First-principles data

AlCuIrNi (space group Pmmm) was studied in HSE06, where its formation energy equals -0.45 eV/atom. Within r2SCAN, CdHg5S2Te4 (space group P3m1) is found to have a lowest optical phonon at the zone centre (negative if imaginary) of 13.12 cm⁻¹. Cd5HgS3Te3 (space group Cm) was studied in PBEsol (remark: doubtful: the gap is so narrow that the bands may be inverted), where its hole mass (harmonic mean over directions) equals 0.095 m_e. Within GAM, S3Se5Sn3V (space group P3m1) is found to have a calculated band gap of 0.00 eV. In4B3As7 (space group R3m) was studied in PET-OMAD-S (machine-learned potential), where its lowest optical phonon at the zone centre (negative if imaginary) equals 23.53 cm⁻¹. magnesium hexafluorostannate (MgSnF6) (space group Fm-3m) was studied in PBEsol (remark: doubtful), where its hole mass (harmonic mean over directions) equals 2.785 m_e. NbMo3Se7Te (space group P3m1) was studied in rev-vdW-DF2, where its density of states within about 0.4 eV of the Fermi level equals 0.294 states/eV per atom. AsIn4N2P (space group Pmm2) (at 4.5 GPa) was studied in r2SCAN, where its longest distance from N to its first shell of neighbours equals 2.214 Å and its change in volume equals -4.439 %. Cu2IrSc4Zn (space group R-3m) was studied in PET-OMAD-S (machine-learned potential) (remark: without LO-TO splitting), where its highest zone-center phonon equals 254 cm-1. Within PBEsol, GaMgO4Sc (space group R3m) is found to have a static dielectric constant of 15.2. LiLuS2 (space group R-3m) (-4.5% biaxial strain in the (0001) plane) was studied in r2SCAN, where its calculated smallest direct gap equals 3.136 eV. Within optB88-vdW, tin carbide (SnC) (space group P63mc) (+1.6% uniaxial strain along [11-20]) is found to have a volume of 17.0 Å³/atom. Within HISS, Bi2O6U (space group P-3m1) (+3% biaxial strain in the (0001) plane) is found to have a calculated smallest direct gap of 3.755 eV and a hole mass (harmonic mean over directions) of 1.572 m_e. Within WC, Pb4Te7Zn3 (space group R3m) is found to have a density of states within about 0.4 eV of the Fermi level of 0.176 states/eV per atom. Within MACE-MPA-0 (machine-learned potential), Au3KRb2Sb2 (space group R-3m) is found to have a shear modulus (Hill average) of 4.34 GPa, a Young's modulus (Hill average) of 12.21 GPa, an elastic constant C11 of 30.38 GPa, an elastic constant C12 of 13.91 GPa, an elastic constant C13 of 15.35 GPa and an elastic constant C33 of 48.73 GPa. Within r2SCAN, Bi3Co2La9Ni (space group P-3m1) (+2.4% uniaxial strain along [1-100], other dimensions held) is found to have a mean distance to the nearest neighbour of 2.804 Å, a shortest distance from Co to its first shell of neighbours of 2.580 Å and a longest distance from Co to its first shell of neighbours of 2.844 Å.